First-principles data

Task: estimate the r2SCAN+rVV10 result for the band of the bend of CH bonded to two C (mixed with the C-C stretch of CH bonded to two C; the 4th highest in wavenumber of 9 such; one mode per cell) at the reacting site after the step O-H* + SiPh(OMe)3 → O-SiPh(OMe)2* + MeOH on OH-terminated α-Al2O3(0001) with 15.3 bridging OH nm⁻² (1.4 nm² per periodic cell) (remark: the product may have lower forms).
Answer: contrib. of named motion to band 49 %

Task: estimate the rev-vdW-DF2//r2SCAN+rVV10 result for the etch step *PH + HCl(g) → Cl (on 2 In) + *PH-H (HCl splitting its H-Cl bond) on InP(100)-(2×2), ending in P dimers with one H each (1.39 nm² cell) (remark: not checked against measurements).
Answer: intrinsic barrier from the adsorbed state 0.58 eV, transition-state energy vs. reactants at infinite separation 0.22 eV and Eb,rev 1.20 eV

Q: What does DD-PBE0 on HSE06 geometries give for a defect pair of an As dopant on a N site and a Mn dopant on a Ga site in gallium mononitride (GaN) (charge +1, spin 3/2, about Cs symmetry, nucleus: Ga with 4 N at 1.93 to 1.95 Å, 3.29 Å from the atom with the most spin, mean of 2 alike) (remark: the sign means little, as η is near 1)?
A: The ⁶⁹Ga nuclear quadrupole coupling eQV_zz/h is 6.28 MHz.

Q: What does r2SCAN+rVV10 give for the band of the O-H stretch of OH bonded to Si (one mode per cell) at the reacting site after the step Mg-O-H* + HfCl4 → Mg-O-HfCl3* + HCl (earlier: MgCp2 binds at O-H and loses Cp as CpH, then H2O replaces the grafted group's Cp with OH, releasing CpH) on α-cristobalite SiO2(101) with 4.9 single silanols per nm² (1.6 nm² cell) (remark: such values missed their lab check in r2SCAN+rVV10; the product may have lower forms)?
A: The ω_harm is 3835 1/cm, the Morse estimate of the anharmonic vibrational wave number is 3650 1/cm and the harmonic frequency ω of the deuterated analog (D for H) is 2793 1/cm.

Q: What does r2SCAN ΔSCF on HSE06 geometries give for an O atom (bonded to 2 Si at 1.62 Å with an angle of 128°; 3.1 Å from the defect's centre; 2.1 Å into the amorphous SiO2 from the interface) at an N dangling bond (backed by two Si) with O in place of the N (charge 0; 0.1 Å into the amorphous SiO2 from the interface) in a stack of Si0.75Ge0.25(110) strained to Si, with nitrided SiO2 on top (remark: atoms' shifts narrowly missed their lab check; one small model of the interface)?
A: The EB(O 1s, with defect) − EB(O 1s, same atom without defect) is -0.26 eV.

Q: What does transition-state theory on PBEsol with r2SCAN+rVV10's prefactor give for a single Pt adatom on Cu(110) (remark: the same calculation in r2SCAN+rVV10 missed its lab check on barriers; the prefactor is assumed, and may be tenfold off)?
A: The per-path rate constant for adatom exchange with a surface atom at 25 °C is 6.4e+06 s⁻¹, the per-path rate constant for adatom exchange with a surface atom at 100 °C is 8e+07 s⁻¹, the per-path rate constant for adatom exchange with a surface atom at 250 °C is 1.4e+09 s⁻¹ and the per-path rate constant for adatom exchange with a surface atom at 400 °C is 7e+09 s⁻¹.

Q: What does r²SCAN give for a Ga atom (bonded to 4 O; 3.85 Å from the defect) at an O vacancy holding one H (charge +1; as H on metal; the missing O was bonded to 3 Ga; nearest metals Ga at 1.9 Å, Ga at 1.9 Å, Ga at 2.2 Å, Ga at 3.2 Å and Ga at 3.4 Å) in Ga2O3 with an amorphous structure (remark: not checked against measurements; a learned potential made the glass; without the cell's charged background, about 0.2 eV higher per unit of positive charge; with the core hole its sign may differ)?
A: The initial-state chemical shift of the Ga 1s binding energy from its mean in the defect-free film is -0.20 eV and the Ga 1s binding energy shift without final-state effects, relative to the same atom in the absence of the defect is -0.03 eV.

Q: What does HSE06 give for N on O's site with added H near the interface of amorphous Al2O3 on β-Ga2O3(-201) (3.3 Å into the β-Ga2O3 from interface 1) (remark: one site in one model; this method missed its lab check)?
A: The E(+2/0) − EV(β-Ga2O3) is 1.25 eV.

Task: estimate the LAK on r2SCAN geometries result for an O atom (bonded to 2 In and 2 Zn; 2.48 Å from the defect) at an O vacancy holding one H (charge +1; as H on metal; the missing O was bonded to 2 In and 2 Zn; nearest metals In at 1.9 Å, Zn at 2.0 Å, Zn at 2.2 Å, In at 3.0 Å and Ga at 3.0 Å) in amorphous InGaZnO_x (In/Ga/Zn molar ratio 1/1/4) (remark: such values missed their lab check; a learned potential made the glass).
Answer: oxygen-17 quadrupolar coupling C_Q -2.49 MHz

Q: What does r2SCAN on HSE06 geometries give for Pt on C's site in C [Fd-3m] (charge +1, spin 1/2, about C3v symmetry, nucleus: C with 4 C at 1.52 to 1.54 Å, 3.65 Å from the atom with the most spin, mean of 3 alike) (remark: in a test radical the isotropic part was over 25% off the all-electron value)?
A: The A_iso(¹³C) is 8.23 MHz and the ¹³C anisotropic hyperfine parameter b (A∥ = a + 2b) is 1.31 MHz.

Q: What does PBE0-D3(BJ)/SMD//B3LYP-D4 give for the attack of aqueous F⁻ that breaks the Si–Si bond of the SiGe cluster model SiF3-Si(SiH3)2GeH3 (3 extra explicit H2O, [etchant] = 1 M, associative alternative to the lowest pathway found) (remark: this method missed its lab check; rough, as a constrained structure stands in for a saddle)?
A: The free energy of activation ΔG_act (25 °C, max. rise from reactants or any prior minimum) is 47.9 kJ/mol.

Task: estimate the LAK on r2SCAN+rVV10 geometries result for 2H-MoS2 (P63/mmc) with Cl on 2.08% of the S sites (7.7×10²⁰ cm⁻³) (bulk layered crystal, periodic array of neutral dopants, at the undoped r2SCAN+rVV10 lattice, site symmetry m, no spin-orbit coupling) (remark: not checked against measurements; another form is close in energy, and other methods may prefer it).
Answer: Ec(K) − E_CBM in the undoped host 0.039 eV and change on doping of the K conduction-band valley energy relative to EC 0.046 eV

Task: estimate the PBEsol ΔSCF on r2SCAN+rVV10 geometries result for a surface Ti atom (bonded to 2 F and 4 O, and to O of the adsorbate; 1.5 Å below the adsorbate-free surface's top heavy atom) beside intact adsorbed MeOH on fluorine-terminated anatase TiO2(101) with 5.2 terminal and 5.2 bridging F atoms per square nanometre (surface coverage 0.86 nm⁻²) (remark: its lab check passed, but had no case like this; its calibration, in a metal, may not carry over; functionals disagree widely; less sure for a transition metal in a compound).
Answer: Ti 2p3/2 BE (vs. E_vac of the adsorbate-free surface, one-point calibration to experiment) 465.27 eV

Task: estimate the LDA result for MoSSe bilayer (SMoSe/SeMoS from the bottom) at the half-way registry between AbA BcB and AbA CaC (P = 1 GPa along the layer normal, ABC notation starting at the bottom, uppercase for anion sites) (remark: not checked against measurements).
Answer: energy (enthalpy) difference with respect to the AbA BcB configuration 24.96 meV per unit cell and d_int (distance between the layers' facing atomic planes) 3.121 Å

Task: estimate the r2SCAN+rVV10//rev-vdW-DF2 result for solid Ru(C20H28) (C20H28 has SMILES CC(C)(C)C([c-]1cccc1)C([c-]1cccc1)C(C)(C)C) (Pbca molecular crystal, 8 f.u. per primitive cell) (remark: the same calculation in rev-vdW-DF2 missed its lab check on differences between like compounds).
Answer: ΔE_sub (static, no vibrations) 134.5 kJ/mol and latent heat of sublimation at 298 K, estimated by subtracting 2RT from the static energy 129.5 kJ/mol

Q: What does B3LYP-D4/C-PCM give for the fourth intermediate in the aqueous cleavage of the Si-N bond of Si(NH2)F2-NHSiH3 (a cluster model of silicon nitride) by HF with H3PO4 (3 further explicit waters, etchant at 1 mol/L, its parts already together, associative path; at this point: adduct)?
A: The Si–N distance to the leaving group is 1.831 Å.

Task: estimate the RPBE-D3//r2SCAN+rVV10 result for HBr/a-Si3N4 (4.3 F nm⁻², 4.3 NH nm⁻²) (coverage 0.86 per nm², reacted: split into Br (unbound) and H (on N), 1 Br-H bond opened) (remark: not checked against measurements; one small patch, and a learned potential made the glass; the surface is metastable, as it has a lower form; other products may be lower).
Answer: adsorption energy of the reacted state relative to the gas-phase molecule (negative if exothermic) -0.51 eV

Task: estimate the TASK result for a single oxygen vacancy near the interface between (100)-oriented orthorhombic HfO2 and the amorphous SiO2 beneath it (orthorhombic HfO2, 5.7 Å from interface 2, Hf CN = 3) (remark: one site in one model; the same calculation in HSE06 missed its lab check).
Answer: Hubbard U of the defect level, U_eff, with q = 0 as the middle charge state 1.25 eV and Hubbard U of the defect level, U_eff, with q = -1 as the middle charge state -0.13 eV

Q: What does DD-RSH-CAM give for a Co dopant on an Y site in rhombohedral yttrium oxide fluoride [R-3m] (remark: less sure for a partly filled d or f shell; the carriers may be the host's own; a charge may not be stable; the host's gap may be too wide; this method missed its lab check)?
A: The E(3+/0) - E_VBM is 2.20 eV, the E_CBM - E(3+/0) is 6.32 eV, the E(2-/4-) - E_VBM is 8.08 eV and the E_CBM - E(2-/4-) is 0.45 eV.

Q: What does RPBE//rev-vdW-DF2 give for the reaction MoO2(acac)2* → MoO2(acac)* + acac* on Mo(110) precovered with 4.6 H per nm² (1.75 nm² cell, acac: acetylacetonate) (remark: the barrier may be too high, as the path starts above the reactants' lowest state; only an estimate, as no saddle converged; further bonds break past the saddle)?
A: The transition-state level on the energy profile, with the gas-phase reactant as zero is -1.75 eV and the change in transition-state energy from the clean surface, with both energies relative to the gas is 0.77 eV.

Q: What does rev-vdW-DF2 give for the dissociation of adsorbed SiBr2CH3 into adsorbed SiBrCH3 and Br on W(110) (remark: this method missed its lab check; further bonds break past the saddle; the top lies below the separated reactants or products)?
A: The activation energy (Ea) relative to the adsorbed reactant state is 0.01 eV.

Task: estimate the optB86b-vdW on r2SCAN geometries result for Sb dissolved in copper dialuminide (CuAl2) [I4/mcm] (chemical potentials bounded by the elemental phases or spontaneous vacancy formation, competing compounds not considered) (remark: the same calculation in r2SCAN missed its lab check; this route is in doubt).
Answer: Q (V_Al mechanism, equilibrium, Cu-rich, from the most stable site) 1.57 eV and equilibrium Ea for Al-vacancy-assisted diffusion from the ground-state site, Al-rich 1.81 eV

Task: estimate the binary-encounter-Bethe (BEB) theory on G0W0 levels//ωB97X-D3(BJ) result for gaseous WF5(OEt) (name: ethoxopentafluorotungsten) (remark: not checked against measurements).
Answer: total cross section for ionization by electron impact at 15 eV 0.317 Å², total cross section for ionization by electron impact at 20 eV 2.96 Å², total cross section for ionization by electron impact at 30 eV 8.23 Å², total cross section for ionization by electron impact at 50 eV 13.7 Å², total cross section for ionization by electron impact at 70 eV 15.8 Å² and total cross section for ionization by electron impact at 100 eV 16.6 Å²

Task: estimate the r2SCAN+rVV10 result for the reaction Ni* + F* + HI(g) → NiI* + HF(g) at a top Ni atom (originally bonded to 5 F) on (110) NiF2 (1.20 nm² slab cell) (remark: not checked against measurements).
Answer: ΔE_uptake of the ligand -0.42 eV

Q: What does LAK on r2SCAN geometries give for an O atom (bonded to 1 In, 1 Ga and 2 Zn; 2.81 Å from the defect) at interstitial H (charge -1; as H on metal; nearest metals In at 1.9 Å, Ga at 1.9 Å, Zn at 2.6 Å, Ga at 2.8 Å and Zn at 3.1 Å) in amorphous InGaZnO_x (In/Ga/Zn molar ratio 1/4/1) (remark: such values missed their lab check; a learned potential made the glass; usually not the lowest form at this charge; includes a lasting rearrangement of the glass; the sign means little, as η is near 1)?
A: The oxygen-17 quadrupolar coupling C_Q is 1.80 MHz.

Q: What does r²SCAN give for an ordered substitutional alloy with Sc occupying 1/16 of the Ru sites in elemental ruthenium (Ru) [P6_3/mmc] (P-6m2 Ru15Sc cell, zero net charge, [0001] tensile loading, transverse and shear stresses relaxed) (remark: run without spin, though a magnetic state lies lower at the highest stress)?
A: The lateral strain in the [2-1-10] direction at 15% elongation is -2.8 % and the lateral strain in the [2-1-10] direction at 17.5% elongation is -3.2 %.

Task: estimate the optB86b-vdW result for SnSSe on ZrSe2 with the S plane at the interface (S-Sn-Se upward), midway between AbC AbC and AbC BcA stacking (stacking listed bottom to top, anions in uppercase, layers strained to a common in-plane lattice constant) (remark: not checked against measurements; rough, as the gap is nearly or fully closed; sensitive to the choice of valence shells).
Answer: stacking energy relative to AbC AbC 31.21 meV per unit cell and d_int (distance between the layers' facing atomic planes) 3.075 Å

Task: estimate the HSE06 on r2SCAN+rVV10 geometries result for 2H-MoS2 (space group P63/mmc) doped with 2.3×10²¹ cm⁻³ iodine occupying 6.25% of the sulfur sites (bulk layered structure, periodically repeated neutral impurities, r2SCAN+rVV10 lattice of the pure host, spin-orbit coupling not included) (remark: this method missed its lab check).
Answer: electron effective mass from the plasma frequency (undoped host, rigid bands, same n) 0.759 mₑ and unscreened Drude plasma frequency of the pure host with equivalent rigid-band electron doping 2.05 eV

Task: estimate the r²SCAN result for a freestanding 0.21-nm-thick (01-12)-oriented thin film of Pt2Al3 [P-3m1] (number of atomic layers N = 3).
Answer: g(EF), electronic density of states per atom at the Fermi level 0.350 states/(eV atom)

Q: What does rev-vdW-DF2 give for the band of the rock of SiH2 bonded to C and Si (mixed with the motion of the slab's own bonds; Si-Si stretch of SiH2 bonded to C and Si; one mode per cell) at the reacting site after the step SiH3CH3(g) → SiH2CH3* + H* (at the two atoms of one dimer (bare Si and bare Si)) on clean Si0.5Ge0.5(001) with the 2×1 reconstruction (2.5 nm² per periodic cell) (remark: not checked against measurements; the product may have lower forms)?
A: The infrared band strength per cell for out-of-plane polarisation is 0.2 km/mol.

Q: What does LC-ωPBE-D3(BJ)/SMD//B3LYP-D4 give for Si-O bond rupture in the Si(CH2SiH3)(OH)2-OSiH3 model cluster by H3PO4-assisted water attack in aqueous solution, representing a low-k film or a silane monolayer (associative pathway, 3 additional explicit waters, etchant concentration 1 mol/L) (remark: this method missed its lab check; in ωB97M-V/SMD it lies below a neighboring minimum, so is no barrier from that side)?
A: The ΔG_TS1 vs. isolated reactants (Si–O bond making plus 3 H transfers, T = 25 °C) is 92.8 kJ/mol and the Gibbs energy of the Si–O cleavage/H-transfer transition state TS2 at 25 °C relative to the reactants at infinite separation is 83.7 kJ/mol.

Q: What does r2SCAN with a full core hole give for an O atom (neighbours Zn at 1.88 Å (which has 4 O), Zn at 1.91 Å (4 O), Zn at 1.93 Å (4 O); 2.98 Å from the defect) at an O vacancy (charge 0; the missing O was bonded to 2 In, 1 Ga and 1 Zn; nearest metals In at 2.3 Å, In at 2.4 Å, Zn at 2.5 Å, Ga at 3.0 Å and Zn at 3.2 Å) in amorphous In-Ga-Zn oxide (In:Ga:Zn = 2:1:3) (1 eV broadening, energy scale calibrated to ZnO's measured peak) (remark: such values missed their lab check; a learned potential made the glass)?
A: The leading-edge position of the O K-edge XAS at σ_abs = 0.25 Mb is 531.66 eV, the center of gravity of the O K-edge absorption from 528 to 548 eV is 538.54 eV, the E_peak (O K-edge XAS, peak 1 of 2) is 534.6 eV and the energy position of oxygen K-edge XANES peak 2 of 2 is 542.9 eV.